compound, system, theory, remark, most stable charge state for E_F at the bixbyite In₂O₃ VBM [e], ground-state defect charge q for ε_F at the conduction-band minimum of In₂O₃ (bixbyite) [e]
an O vacancy with added H near the interface of amorphous Al2O3 on bixbyite In2O3(001), 4.7 Å into the bixbyite In2O3 from interface 1, TASK, one site in one model; shallow levels aren't counted; the passivant doesn't stay bonded at the defect; its depth differs with its charge, 3, 1